Computed values

Crystal; Space group; System; Method; Remark; Result
ZrPtIn5; P4/mmm; Pb_In (11-fold site), 1-in-20 replacement; rMS-RPBEl; doubtful: it includes the strain energy of another functional's geometry; substitution energy 0.84 eV
InGa3Al2N6; P31m; (10-10)-oriented surface, film thickness 4.8 Å; N12-SX; doubtful: it includes the strain energy of another functional's geometry; surface energy 2.13 J/m²
TaNb3W3Mo; R3m; neutral V_Nb (next to 3 Mo, 6 Nb, 1 Ta and 4 W), cell size N_atoms = 32; r²SCAN; -; density of states within about 0.4 eV of the Fermi level 0.741 states/eV per atom
Pt6TeSe5; R32; -; HSE06; -; density of states within about 0.4 eV of the Fermi level 0.435 states/eV per atom
CaZn7O8; P3m1; -; GGA-PBEsol; -; formation energy -1.65 eV per atom
Cd5S2Se2Te; Cm; (010)-oriented surface, film thickness 6.4 Å; r²SCAN; -; ionization potential 5.89 eV
RbK2SnSb3; Cm; (010) surface, 8.6 Å film; HSE06; -; calculated band gap 0.33 eV
ZrTa2NbN4; P-6m2; (11-20)-oriented surface, film thickness 7.5 Å; r²SCAN; -; work function 3.99 eV